DFT results

r²SCAN run on Ca3AgO4 [Cmmm, orthorhombic] finished: E above hull = 68 meV per atom, cohesive energy = 4.97 eV per atom, mass per unit volume = 4.48 g/cm3
r2SCAN+rVV10 run on ZrS3 (zirconium trisulfide) [P21/m, monoclinic] finished: mean atoms-in-molecules (AIM) basin volume for Zr = 12.1 Å³, mean atoms-in-molecules (AIM) basin volume for S = 23.9 Å³
r²SCAN run on AgAu7Ga2Sb2 [I4/mmm, tetragonal] finished: Ag-4d N(EF) per eV per Ag atom = 0.041, Au-5d N(EF) per eV per Au atom = 0.11, Ga-4s N(EF) per eV per Ga atom = 0.061, Ga-4p N(EF) per eV per Ga atom = 0.55, Sb-5s N(EF) per eV per Sb atom = 0.045, Sb-5p N(EF) per eV per Sb atom = 0.68
r²SCAN run on Sc5ZrIn6 [Immm, orthorhombic] (remark: metallic, and in good metals electrons carry most of the heat) finished: B/G = 1.66, longitudinal elastic wave velocity (vl) = 4.68 km s⁻¹, transverse elastic wave velocity vt = 2.71 km s⁻¹, Debye sound velocity vD = 3.01 km s⁻¹, characteristic Debye temperature Θ = 318 K, κL,min = 0.71 W/m·K
r2SCAN+rVV10 run on Ca5Sb2 [C2/c] finished: bulk modulus B = 30 GPa
HSE06 run on Cs2CuHgCl6 [I4/mmm, tetragonal] finished: computed band-gap energy = 2.3 eV
r2SCAN+rVV10 run on 1T-tantalum(IV) sulfide finished: g(EF) = 0.49 per eV per atom
r²SCAN run on Hf4Ni3Rh [Pmm2, orthorhombic] finished: Hf-5d N(EF) per eV per Hf atom = 0.83, Ni-3d N(EF) per eV per Ni atom = 0.25, Rh-4d N(EF) per eV per Rh atom = 0.20
r²SCAN run on Fe4NiIr [P21/m, monoclinic] finished: maximum ρλ over the transport axes = 17.3 ×10⁻¹⁶ Ω m², transport spin polarization Pt = 49 %
r²SCAN run on Gd2YN3 [P-3m1] finished: B/G = 1.37, longitudinal elastic wave velocity (vl) = 6.28 km s⁻¹, transverse elastic wave velocity vt = 3.82 km s⁻¹, Debye sound velocity vD = 4.22 km s⁻¹, characteristic Debye temperature Θ = 507 K, κL,min = 1.3 W/m·K
r2SCAN+rVV10 run on C11H23FeN2SSi2 [P-1, triclinic] finished: mean Bader charge on nitrogen atoms = -1.74 e, mean Bader charge on hydrogen atoms = 0.03 e, mean Bader charge on iron atoms = 1.33 e, mean Bader charge on silicon atoms = 3.00 e, mean Bader charge on carbon atoms = -0.33 e, mean Bader charge on sulfur atoms = -0.86 e
r²SCAN run on Ru4PtGa5 [P4/mmm] finished: V/N = 14 A^3/atom